CaPbHf2O6 (space group Imm2); PBEsol0; calculated widest gap near the Fermi level: 5.157 eV; calculated gap between filled and empty levels: 5.157 eV
Mo2WTaSe8 (space group Imm2), Ga_Mo, 1/4 substitution; rMS-RPBEl (remark: doubtful: it includes the strain energy of another functional's geometry); substitution energy: 3.78 eV
SnNiPtSc(110) surface (space group F-43m), 9.0 Å thick film; PET-OMat-S (machine-learned potential); surface energy: 0.97 J/m2
HfSc3C2S2(11-20) surface (space group P3m1), 5.1 Å thick film; PBEsol (remark: doubtful); density of states within about 0.2 eV of the Fermi level: 0.435 states/eV per atom
PtRh2Ir(11-20) surface (space group R-3m), 6.8 Å thick film; SevenNet-0 (machine-learned potential); surface energy: 2.19 J/m2
Ca2GeSiN4 (space group I-4), Bi substituting for Si, 1 in 4; SevenNet-0 (machine-learned potential); substitution energy: 5.41 eV
CdZnSeTe (space group Cc), Hg substituting for Zn, 1 in 8; r2SCAN; lattice constant a: 8.717 Å; lattice constant b: 8.713 Å; lattice constant c: 7.457 Å; mean distance from the doped site to its 4 nearest neighbours: 2.739 Å; change in volume per atom: 1.533 %
YScAl2N4 (space group R3m), Pb substituting for Y, 1 in 4; optPBE-vdW; net spin moment of the cell: 0.905 μB; largest spin moment on one atom: 0.160 μB
Al3Ga3P5Sb (space group P3m1), neutral Al_Ga (site 2 of 3), 36-atom supercell, elemental reference states; r2SCAN; formation energy: -0.11 eV
Pt3Pd3Ge2Si (space group P3); HSE06; density of states within about 0.4 eV of the Fermi level: 0.150 states/eV per atom
Au2Yb(110) surface (space group I4/mmm), 10.3 Å thick film; SG4 (remark: doubtful: it includes the strain energy of another functional's geometry); surface energy: 0.77 J/m2
V3Al2C (space group P4132), B substituting for C, 25% B; HSE06; density of states within about 0.4 eV of the Fermi level: 0.359 states/eV per atom